First-principles data

Formula  System  Functional  Result
Ta substituting for Cu at the Σ5 (210)[001] symmetric tilt grain boundary in fcc Cu  one Ta atom per 0.14 nm² of boundary, pulled along its normal at 0 K with the lateral lattice held, 30-site bicrystal 3.6 Å across at its narrowest with boundaries 12 Å apart, strain counted from the clean bicrystal's length, tension positive  RPBE  normal stress at 0% strain -4.0 GPa; normal stress at 3% strain 1.4 GPa; normal stress at 6% strain 5.9 GPa; normal stress at 9% strain 9.5 GPa; normal stress at 12% strain 12.2 GPa; normal stress at 15% strain 14.1 GPa
Σ9 (221)[1-10] symmetric tilt grain boundary in face-centred cubic Ag with Ga replacing Ag at the boundary  Ga at one atom per 0.51 nm² of GB, loading along the GB normal at 0 K, no Poisson relaxation, 80-site bicrystal cell, narrowest dimension 5.8 Å, GB separation 14 Å, strain from clean bicrystal length L0, σ > 0 in tension  PBEsol  normal stress at 0% strain 1.1 GPa; normal stress at 3% strain 4.6 GPa; normal stress at 6% strain 7.0 GPa; normal stress at 9% strain 8.8 GPa
a perfect crystal of CsCl-type IrAl  pulled normal to (112) at 0 K with the lateral lattice held and no shear, in its smallest cell, which allows no slip, tension positive  PBEsol  normal stress at 31.5% strain 34.4 GPa; normal stress at 33% strain 34.3 GPa; normal stress at 36% strain 34.1 GPa; normal stress at 39% strain 33.9 GPa